DFT-PBE run on WVS₂Te₂ (P3m1), under biaxial strain of +3% in the (0001) plane finished: D(EF) = 0.356 states/eV per atom, DOS spin polarization near EF = -67.04 %, highest spin moment of any atom = 0.926 μ_B
DFT-PBEsol run on Li₂TaNbO₆ (R3) finished: calculated VBM–CBM gap = 3.48 eV
DFT-PBEsol run on AlLuTa₂O₈ (P2) finished: directional harmonic mean hole mass ⟨1/mh*⟩⁻¹ = 1.629 m₀
DFT-PBE run on TaNbAsP (P3m1), [11-20], [0001] shear strain component = +2.4% finished: density of states within about 0.2 eV of the Fermi energy = 0.194 states/eV per atom, strain energy Es = 5.457 meV atom⁻¹, shearing stress = 4.325 GPa